Computed values

| formula | space group | case | theory | remark | result |
|---|---|---|---|---|---|
| stannite Cu2ZnGeS4 | I-42m | Mo substituting for Zn, 1 in 5 | GGA-PBEsol | doubtful: the moment doesn't fit the electron count, so bands are partly filled on this k-mesh | total spin magnetic moment of the cell 1.274 μB; maximum atom-resolved spin moment 0.624 μB |
| rhombohedral Co3 Cu5 | R-3m | (11-20)-oriented surface, 4.9-Å-thick slab | r²SCAN | - | density of states within about 0.2 eV of the Fermi energy 0.504 states/eV per atom; spin polarization near the Fermi level -29.97 %; maximum atom-resolved spin moment 2.133 μB |